formula & space group & system & theory & remark & result \\
\hline
BiSbN2Cl2 & #65 & at 3 GPa & WC & doubtful & near-Fermi-level density of states (DOS, window half-width ≈ 0.2 eV) 0.300 states/eV per atom \\
hcp Zn & P63/mmc & +2% uniaxial strain along [0001] & TPSS & - & near-Fermi-level density of states (DOS, window half-width ≈ 0.2 eV) 0.195 states/eV per atom \\
NbSSe & #160 & on the lattice of ReSSe & DFT-LDA & - & near-Fermi-level density of states (DOS, window half-width ≈ 0.2 eV) 1.134 states/eV per atom; average Fermi velocity 1.839 10⁵ m/s \\
Co3NiGe2Si2 & #6 & - & GGA-PBE & - & near-Fermi-level density of states (DOS, window half-width ≈ 0.2 eV) 0.372 states/eV per atom \\